Calculated properties

Calculations on oxygen on +2%-strained Ti_ML/W/Mo(110) with PET-MAD (a learned potential) yield an adsorption energy of atomic oxygen at 1/4 monolayer coverage of -6.62 eV, a differential E<sub>ad</sub> of O (θ from 1/4 to 1/2 ML) of -6.61 eV, an O adsorption energy (θ = 1/2 → 1 ML) of -5.88 eV and a frequency of the oxygen vibration normal to the surface at 1/4 ML coverage of 494 cm⁻¹. With r2SCAN (our DFT code, four layers), we obtain for oxygen on Y(0001) an adsorption energy of atomic oxygen at 1/4 monolayer coverage of -6.63 eV, a ΔΦ at 1/4 ML of 0.14 eV and a frequency of the oxygen vibration normal to the surface at 1/4 ML coverage of 210 cm⁻¹. With PET-MAD (a learned potential), we obtain for oxygen on a monolayer of Ag on Rh on Ru(0001) at +2% strain an adsorption energy of atomic oxygen at 1/4 monolayer coverage of -1.13 eV, a differential E<sub>ad</sub> of O (θ from 1/4 to 1/2 ML) of 0.194 eV, an O adsorption energy (θ = 1/2 → 1 ML) of 1.36 eV and a frequency of the oxygen vibration normal to the surface at 1/4 ML coverage of 421 cm⁻¹. Calculations on O adsorbed on monolayer Nb on Mo(110) with the mean of r2SCAN and BEEF-vdW yield an adsorption energy of atomic oxygen at 1/4 monolayer coverage of -4.79 eV, a differential E<sub>ad</sub> of O (θ from 1/4 to 1/2 ML) of -4.30 eV, an O adsorption energy (θ = 1/2 → 1 ML) of -3.48 eV, a ΔΦ at 1/4 ML of -0.05 eV, a frequency of the oxygen vibration normal to the surface at 1/4 ML coverage of 497 cm⁻¹ and an energy cost of switching the first and second atomic layers with O on the surface of 0.35 eV per atom. Calculations on O/Zr(0001) with HSE06 (VASP) yield an adsorption energy of atomic oxygen at 1/4 monolayer coverage of -6.21 eV and a ΔΦ at 1/4 ML of -0.22 eV. Calculations on O/Ni(111) with r2SCAN (VASP) yield an adsorption energy of atomic oxygen at 1/4 monolayer coverage of -2.42 eV, a differential E<sub>ad</sub> of O (θ from 1/4 to 1/2 ML) of -1.62 eV, a ΔΦ at 1/4 ML of 0.93 eV and a frequency of the oxygen vibration normal to the surface at 1/4 ML coverage of 524 cm⁻¹. With the mean of r2SCAN and BEEF-vdW, we obtain for O adsorbed on monolayer Cd on Ir(111) under +7% strain an adsorption energy of atomic oxygen at 1/4 monolayer coverage of -0.922 eV, a differential E<sub>ad</sub> of O (θ from 1/4 to 1/2 ML) of -0.32 eV, an O adsorption energy (θ = 1/2 → 1 ML) of 1.28 eV, a ΔΦ at 1/4 ML of 1.18 eV, a frequency of the oxygen vibration normal to the surface at 1/4 ML coverage of 408 cm⁻¹ and an energy cost of switching the first and second atomic layers with O on the surface of 0.25 eV per atom. Calculations on oxygen on Re(0001) at +6.5% strain with the mean of r2SCAN and BEEF-vdW yield an adsorption energy of atomic oxygen at 1/4 monolayer coverage of -3.92 eV, a differential E<sub>ad</sub> of O (θ from 1/4 to 1/2 ML) of -3.77 eV, an O adsorption energy (θ = 1/2 → 1 ML) of -3.26 eV, a frequency of the oxygen vibration normal to the surface at 1/4 ML coverage of 489 cm⁻¹ and an energy cost of switching the first and second atomic layers with O on the surface of 0.00 eV per atom. With PET-MAD (a learned potential), we obtain for O/Al/Li/Al(111) at +2% strain an adsorption energy of atomic oxygen at 1/4 monolayer coverage of -5.43 eV, a differential E<sub>ad</sub> of O (θ from 1/4 to 1/2 ML) of -5.63 eV, an O adsorption energy (θ = 1/2 → 1 ML) of -6.29 eV and a frequency of the oxygen vibration normal to the surface at 1/4 ML coverage of 323 cm⁻¹. With PET-MAD (a learned potential), we obtain for O/Al/Ag/Al(111) at +10.5% strain an adsorption energy of atomic oxygen at 1/4 monolayer coverage of -5.21 eV, a differential E<sub>ad</sub> of O (θ from 1/4 to 1/2 ML) of -5.53 eV, an O adsorption energy (θ = 1/2 → 1 ML) of -6.69 eV and a frequency of the oxygen vibration normal to the surface at 1/4 ML coverage of 278 cm⁻¹. With HSE06 (our DFT code), we obtain for oxygen on a monolayer of Al on V on Ti(0001) at -4.5% strain an adsorption energy of atomic oxygen at 1/4 monolayer coverage of -4.21 eV, a differential E<sub>ad</sub> of O (θ from 1/4 to 1/2 ML) of -4.39 eV, an O adsorption energy (θ = 1/2 → 1 ML) of -5.12 eV and a ΔΦ at 1/4 ML of -0.17 eV. With the mean of r2SCAN and BEEF-vdW, we obtain for oxygen on a monolayer of Co on Cu on Ni(111) an adsorption energy of atomic oxygen at 1/4 monolayer coverage of -2.75 eV, a differential E<sub>ad</sub> of O (θ from 1/4 to 1/2 ML) of -1.82 eV, an O adsorption energy (θ = 1/2 → 1 ML) of -1.29 eV, a frequency of the oxygen vibration normal to the surface at 1/4 ML coverage of 490 cm⁻¹ and an energy cost of switching the first and second atomic layers with O on the surface of 0.40 eV per atom.